Relaxed structures from a DFT study of the gas-phase abstraction CrO2Cl2 + CH3 → CrO2Cl + CH3Cl

They can include metastable forms and fragments. Learned potentials proposed many of the starting structures.

The products' complex (1 C, 2 Cl, 1 Cr, 3 H and 2 O atoms, doublet), relaxed in ωB97X-D3(BJ):
9
pbc="F F F"
Cr 0.437 1.475 -0.283
Cl -0.609 -0.066 1.133
Cl 0.094 3.194 0.996
O -0.41 1.436 -1.589
O 1.913 0.987 -0.366
C -0.386 -1.555 0.158
H 0.692 -1.702 0.028
H -0.843 -2.374 0.725
H -0.888 -1.395 -0.802

The reactants' complex (1 C, 2 Cl, 1 Cr, 3 H and 2 O atoms, doublet), relaxed in ωB97X-D3(BJ):
9
pbc="F F F"
Cr -1.966 -1.215 0.78
Cl -1.641 -1.107 2.86
Cl -0.414 -0.263 -0.276
O -3.296 -0.54 0.441
O -2.038 -2.684 0.357
C 2.335 1.45 -1.04
H 2.92 0.827 -0.361
H 2.231 1.165 -2.089
H 1.868 2.367 -0.674
